First-principles data

[Boltzmann equation in the hybrid HSE06] Cs2Pb2O3 (I213, cubic), temperature: 300: average phonon linewidth as a percentage of frequency at 300 K from a BTE calculation at the HSE06 level = 8.92 %
[Boltzmann equation in the hybrid HSE06] NiO(OH) (nickel(III) oxyhydroxide) (Pnma, orthorhombic), temperature: 300: average phonon linewidth as a percentage of frequency at 300 K from a BTE calculation at the HSE06 level = 0.80 %, ratio of coherences' conductivity κC to total lattice thermal conductivity at 300 K (Boltzmann equation, HSE06) = 0.60 %
[Boltzmann equation in the hybrid HSE06] MgNiO2 (P4/mmm, tetragonal), temperature: 300: average phonon linewidth as a percentage of frequency at 300 K from a BTE calculation at the HSE06 level = 1.13 %, ratio of coherences' conductivity κC to total lattice thermal conductivity at 300 K (Boltzmann equation, HSE06) = 0.66 %
[Boltzmann equation in the hybrid HSE06] GdYH2O2 (P-4m2), temperature: 300: average phonon linewidth as a percentage of frequency at 300 K from a BTE calculation at the HSE06 level = 1.47 %, ratio of coherences' conductivity κC to total lattice thermal conductivity at 300 K (Boltzmann equation, HSE06) = 0.51 %